Simulation summary

BLYP gives ZnCd4MgSeS5 (Pm, #6) a mean electron effective mass of 0.16 m_e.

BLYP predicts that Sc5In2N7 (C2/m, #12) has a mean electron effective mass of 0.50 m_e.

PBEsol gives Ti3HfO8 (I-42m, #121) (remark: doubtful) a mean electron effective mass of 1.15 m_e.

LDA gives K3CsCl4 (Im-3m, #229) a mean electron effective mass of 0.39 m_e.